First-principles data

Crystal	Symmetry	Case	Method	Result
Ga7N2P2As3	R3m	+0.75% biaxial strain in the (0001) plane	PET-OMat-S (machine-learned potential)	total energy per atom referenced to zero strain 1.044 meV/atom; average of the two in-plane principal stresses (tension taken as positive) 1.155 GPa
CdSnZn2Te4	I-4	+1.5% uniaxial strain along [001], other dimensions held	GGA-PBEsol	total energy per atom referenced to zero strain 1.024 meV/atom; uniaxial stress (+ tensile, − compressive) 0.658 GPa
Al3PAs2	I-4m2	+0.8% biaxial strain in the (110) plane	PET-OMat-S+D3(BJ) (machine-learned potential)	total energy per atom referenced to zero strain 0.939 meV/atom; average of the two in-plane principal stresses (tension taken as positive) 0.867 GPa
Te2O3F2	P-1	+1% biaxial strain parallel to (001)	rVV10	total energy per atom referenced to zero strain 0.712 meV/atom; average of the two in-plane principal stresses (tension taken as positive) 0.764 GPa
r-boron nitride	R3m	uniaxially strained by +1% along [11-20]	rev-vdW-DF2	total energy per atom referenced to zero strain 2.217 meV/atom; uniaxial stress (+ tensile, − compressive) 8.230 GPa
GaIn4AsSb4	Imm2	-1.2% biaxial strain parallel to (001)	r²SCAN	total energy per atom referenced to zero strain 2.101 meV/atom; average of the two in-plane principal stresses (tension taken as positive) -0.870 GPa
SnGe6Si	I-4	+3% biaxial strain in the (001) plane, other dimensions held	GFN1-xTB (tight binding)	total energy per atom referenced to zero strain 20.27 meV/atom; average of the two in-plane principal stresses (tension taken as positive) 4.082 GPa
indium gallium zinc oxide	R3m	+4.5% shear deformation between [0001] and [11-20]	GGA-PBEsol	total energy per atom referenced to zero strain 4.444 meV/atom; τ_shear 2.707 GPa
TaNbCo2Si2	P-4m2	+1.5% biaxial strain in the (001) plane	GGA-PBEsol	total energy per atom referenced to zero strain 7.887 meV/atom; average of the two in-plane principal stresses (tension taken as positive) 5.746 GPa
Be3N2	P63/mmc	-1.2% biaxial strain in the (0001) plane	PET-OMAD-S (machine-learned potential)	total energy per atom referenced to zero strain 3.610 meV/atom; average of the two in-plane principal stresses (tension taken as positive) -7.254 GPa
Cs2ScAlTe4	C2	+3% biaxial strain in the (001) plane	GGA-PBEsol	total energy per atom referenced to zero strain 4.730 meV/atom; average of the two in-plane principal stresses (tension taken as positive) 0.566 GPa
GeSi3	P-6m2	-3% biaxial strain in the (0001) plane	PET-MAD-S 1.6 (machine-learned potential)	total energy per atom referenced to zero strain 25.05 meV/atom; average of the two in-plane principal stresses (tension taken as positive) -6.778 GPa